[PET-OMAD-S (machine-learned potential)] In2Al2AsSb3 (space group P3m1): shear modulus (VRH average) = 23.35 GPa, E_VRH = 60.29 GPa, elastic stiffness constant C11 = 80.48 GPa, elastic stiffness constant C12 = 34.84 GPa, elastic stiffness constant C13 = 26.63 GPa, elastic stiffness constant C33 = 95.76 GPa